First-principles data

Q: What does PBEsol give for orthorhombic Nb5Sb in Cmmm, no. 65 (fixed Nb5Bi cell)?
A: The calculated energy gap is 0.00 eV.

Task: estimate the LDA+U+SOC result for hexagonal CmCl3 in P63/m, no. 176 (+1.2% shear, axes [11-20] and [1-100]).
Answer: calculated energy gap 3.93 eV